{"compound": "a-InGaO (In:Ga = 1:2)", "system": "In atom (bonded to 6 O; 3.72 Å from the defect) at interstitial H (charge -1; as a hydroxyl; nearest metals Ga at 2.5 Å, Ga at 2.6 Å, In at 2.9 Å, In at 3.1 Å and Ga at 3.3 Å)", "method": "r²SCAN", "remark": "such values missed their lab check, which had only other elements; a learned potential made the glass; it may ionize in a larger cell; metals trap two of the electrons, and in HSE06 such forms are almost never as stable as charge +1", "indium-115 quadrupolar coupling C_Q [MHz]": 137, "asymmetry parameter of the nuclear quadrupole interaction": 0.38}